crystal	space group	system	functional	remark	result
L12 Ni3Pd	Pm-3m	(110) surface, ending in half a plane of Ni over NiPd	r2SCAN	-	work function 4.54 eV
bcc columbium	-	P as a dilute alloying solute	r2SCAN	it replaces Nb	impurity solution energy relative to its pure element -1.30 eV; heat of solution ΔH_sol at the solubility limit 1.61 eV; change in volume on solute incorporation -6.9 Å³ per solute atom; strongest solute–vacancy binding energy among neighboring sites 0.66 eV